Computed values

alpha-quartz silicon(IV) oxide [P3$_2$21, #154], P$_\text{Si}$–C$_\text{Si}$ complex, charge 0, spin 1/2, about C1 symmetry, nucleus: O with 1 C at 1.35 Å and 1 Si at 1.62 Å, 1.35 Å from the atom with the most spin by DD-PBE0 on HSE06 geometries (remark: this charge is never the stable one) → ¹⁷O hyperfine coupling (A$_{xx}$ + A$_{yy}$ + A$_{zz}$)/3 -20.3 MHz, anisotropic part b of the ¹⁷O hyperfine interaction (A∥ = a$_{iso}$ + 2b) -16.4 MHz, electric quadrupole interaction constant eQV_zz/h of O-17 -9.62 MHz, N↑ − N↓ in the atom's Voronoi cell 0.084 electrons
monoclinic hafnium(IV) oxide [P2$_1$/c, #14], B$_\text{Hf}$, charge +1, spin 1, about C1 symmetry, nucleus: O with 3 Hf at 2.08 to 2.18 Å and 1 O at 2.19 Å, 4.69 Å from the atom with the most spin by PBEsol on HSE06 geometries (remark: a lower, rearranged state exists) → ¹⁷O hyperfine coupling (A$_{xx}$ + A$_{yy}$ + A$_{zz}$)/3 -19.7 MHz, anisotropic part b of the ¹⁷O hyperfine interaction (A∥ = a$_{iso}$ + 2b) -24.5 MHz, electric quadrupole interaction constant eQV_zz/h of O-17 -5.24 MHz, N↑ − N↓ in the atom's Voronoi cell 0.318 electrons
α-aluminum(III) oxide, H$_\text{i}$–C$_\text{Al}$ complex, charge +1, spin 1/2, about C1 symmetry, nucleus: O with 1 C at 1.40 Å and 1 Al at 1.99 Å, 1.4 Å from the atom with the most spin by DD-PBE0 on HSE06 geometries (remark: this charge is never the stable one) → ¹⁷O hyperfine coupling (A$_{xx}$ + A$_{yy}$ + A$_{zz}$)/3 -18.6 MHz, anisotropic part b of the ¹⁷O hyperfine interaction (A∥ = a$_{iso}$ + 2b) -12.8 MHz, electric quadrupole interaction constant eQV_zz/h of O-17 -8.70 MHz, N↑ − N↓ in the atom's Voronoi cell 0.059 electrons
monoclinic indium gallium zinc oxide [P2/m, #10], Li$_\text{Zn}$, Ga and Zn ordered in rows, charge +1, spin 1, about C1 symmetry, nucleus: O with 1 Li at 1.95 Å and 3 In at 2.14 to 2.16 Å, 2.83 Å from the atom with the most spin by DD-PBE0 on HSE06 geometries → ¹⁷O hyperfine coupling (A$_{xx}$ + A$_{yy}$ + A$_{zz}$)/3 -5.29 MHz, anisotropic part b of the ¹⁷O hyperfine interaction (A∥ = a$_{iso}$ + 2b) 3.30 MHz, electric quadrupole interaction constant eQV_zz/h of O-17 2.09 MHz, N↑ − N↓ in the atom's Voronoi cell 0.072 electrons
zinc monoxide, V$_\text{Zn}$–Si$_\text{Zn}$ complex, charge +2, spin 1, about Cs symmetry, nucleus: O with 3 Zn at 1.88 to 1.92 Å, 3.44 Å from the atom with the most spin by r2SCAN on HSE06 geometries (remark: in a test radical the isotropic part was over 25% off the all-electron value) → ¹⁷O hyperfine coupling (A$_{xx}$ + A$_{yy}$ + A$_{zz}$)/3 -10.0 MHz, anisotropic part b of the ¹⁷O hyperfine interaction (A∥ = a$_{iso}$ + 2b) -9.13 MHz